Q: What does r2SCAN+rVV10 give for Fd-3m LaRh2(110) on F-43m SiGe(110) (remark: this method failed a lab check: work of separation)?
A: The separation work is 3.38 J/m^2.

Task: estimate the r2SCAN+rVV10 result for C54 RuAl₂(101)/orthorhombic GeF₂(100).
Answer: separation work 1.55 J/m^2, closest atomic contact across the interface 1.80 Å and interface dipole potential 0.94 eV